Calculated properties

| Formula | Space group | Case | Method | Remark | Result |
|---|---|---|---|---|---|
| VH<sub>4</sub>O<sub>2</sub>Cl<sub>2</sub> | No. 12 | - | PBEsol | not the ground state | magnetic moment 0.33 μB per atom |
| AgCd<sub>5</sub>Pd<sub>2</sub> | No. 65 | - | PET-OMat-S (machine-learned potential) | doubtful: it relaxed to a cell whose proportions differ from the given one's by over 8% | bulk modulus 80 GPa |
| MoN<sub>2</sub>F<sub>4</sub> | No. 2 | pressurized to 4 GPa | vdW-DF2 | without LO-TO splitting | highest zone-center phonon 2419 cm⁻¹ |
| GaAlO3 | R3m | at 2 GPa | PBEsol+D3 | - | volume 10.0 Å³ per atom |
| BaAl2S4 | I422 | - | PBEsol | - | volume 24.7 Å³ per atom |
| Rb2CuAuC4 | Pmmm | at 1 GPa | PBEsol | - | volume 23.8 Å³ per atom |
| Ir<sub>10</sub>WTa | No. 12 | - | LDA | doubtful: it includes the strain energy of another functional's geometry | formation energy -0.32 eV per atom |
| AlBAs<sub>2</sub> | No. 115 | (100) biaxial strain, ε<sub>∥</sub> = -3%, ε<sub>⊥</sub> = 0 | HSE12s | - | computed smallest direct gap 0.819 eV |
| MgCa<sub>2</sub>B<sub>2</sub>O<sub>6</sub> | No. 12 | - | HSE06 | - | computed band gap 6.31 eV |
| Mo3PtSe8 | R-3 | - | HSE06 | - | volume 19.7 Å³ per atom |
| Ruddlesden-Popper barium orthostannate | No. 139 | +0.8% biaxial strain parallel to (001) | HSE06 | - | computed band gap 4.30 eV |
| Al<sub>2</sub>Mg<sub>3</sub>Se<sub>6</sub> | No. 146 | - | PET-OMat-S (machine-learned potential) | - | bulk modulus 35 GPa |